First-principles data

Within PBE, ZnWO4 (P2/c) (-0.5% biaxial strain in the (001) plane) is found to have a calculated direct band gap of 2.862 eV. rhombohedral Mg3ZnO4 (R-3m) was studied in PBEsol, where its calculated direct band gap equals 2.965 eV. Within HSE06@PBE, monoclinic SnSi2O6 (C2/c) (-0.5% (100) biaxial strain) is found to have a calculated direct band gap of 5.231 eV. hexagonal yttrium sesquioxide (P-3m1) (-1% (10-10) biaxial strain) was studied in HSE06@PBE, where its calculated direct band gap equals 6.425 eV. In the lab, unstrained Y2O3 (cubic, Ia-3) shows a band gap of 5.6 eV. wurtzite ZnSe (P63mc) (-1.5% biaxial strain in the (0001) plane) was studied in PBE, where its calculated direct band gap equals 1.198 eV. Experiment gives unstrained ZnSe (wurtzite, P63mc) a band gap of 2.8 eV (0 K, direct). hexagonal zinc telluride (P63mc) was studied in PBE+D3, where its calculated direct band gap equals 1.162 eV. As measured, ZnTe (F-43m) has a band gap of 2.2 eV (approximate). orthorhombic SrPbTi2O6 (Pmm2) (+1.5% [001]/[100] shear strain) was studied in PBEsol, where its calculated direct band gap equals 2.253 eV. Within PBE0@PBE, zinc blende SiGe is found to have a calculated direct band gap of 3.148 eV.